Simulation summary

When a free-standing (-111) slab of monoclinic (P21/c) HfO2 with 3 cation layers (per face and per 44 Å² cell: 4 O exchanged, each for 2 F) is calculated with HSE06 on r2SCAN+rVV10 geometries (remark: not checked against measurements), the surface energy per unit area (mean of both faces, relative to the crystal and free HF and H2O at 0 K) is -0.94 J m-2, the formation energy relative to bulk monoclinic P21/c and gas-phase HF and H2O at 0 K is -426.8 meV per cation, the total-energy change per oxygen atom of the bare film replaced by 2 F, with uptake of HF and release of H2O (exothermic if negative) is -1.407 eV, the size of the vacuum-level shift from one face to the other is 0.00 eV and the ionisation energy minus that of the adsorbate-free film (taken from the bulk valence band edge, mean of both sides) is 2.78 eV.

When a free-standing (111) film of 5 cation layers cut from monoclinic (P21/c) ZrO2 (with 1 HF taken up on each face per 49 Å² cell) is calculated with LDA on r2SCAN+rVV10 geometries (remark: not checked against measurements), the surface energy per unit area (mean of both faces, relative to the crystal and free HF at 0 K) is 0.74 J m-2, the relative energy ΔE taking the bulk m-phase (P21/c) and isolated HF at 0 K as zero is 227.7 meV per cation and the E_ads per HF on the clean slab (negative if exothermic) is -2.408 eV.